Calculated properties

Formula, Theory, Remark, Conduction offset (film less substrate) [eV]
R-3m KHoS2(10-14) on Pnma SnS(100), r²SCAN+rVV10 with HSE06 band edges, 4f levels left out; this method missed its lab check, 0.66